DFT results

We ran r2SCAN on Sn₂NiZr₆ (P6̄2m, #189) and found that its rigidity modulus is 57.9 GPa, its modulus of elasticity is 149 GPa, its Poisson's ratio ν is 0.29, its ρ is 7.23 g/cm^3, its bulk modulus −V(∂P/∂V) is 116 GPa and its elastic anisotropy index Aᵁ is 0.67.
We ran r2SCAN on Zn₂AuMg₃ (Cmmm, #65) and found that its calculated VBM–CBM gap is 0.00 eV.
When the Mössbauer signal from 119Sn nuclei in SnPtTa₆ (Pm3̄, #200) is calculated with r2SCAN, the Sn isomer shift δ (vs. CaSnO₃ or SnO₂) is 1.31 mm/s and the quadrupole splitting ΔE_Q of Sn is 0.00 mm/s.
We ran r2SCAN on Zr₂Mg (I4/mmm, #139) and found that its DOS at E_F is 0.77 per eV per atom.
When AgPdHf₄ (P4/mmm, #123) is calculated with r2SCAN, the ε_1 at 633 nm is 4.7 and the ε_2 at 633 nm is 21.
When PtPdTi₂ (Cmmm, #65) is calculated with r2SCAN, the Im ε_inter at ħω = 3 eV is 13 and the Im ε_inter at ħω = 5 eV is 12.
When rubidium vanadyl phosphate (P2₁2₁2₁, #19) is calculated with r²SCAN+SOC, the spin magnetization is 0.09 T.
When SrCu2Ge2 (I4/mmm) is calculated with r2SCAN, the PDOS(E_F) of strontium 4d orbitals per eV per atom of Sr is 0.28, the PDOS(E_F) of copper 3d orbitals per eV per atom of Cu is 0.13, the PDOS(E_F) of germanium 4s orbitals per eV per atom of Ge is 0.037 and the PDOS(E_F) of germanium 4p orbitals per eV per atom of Ge is 0.40.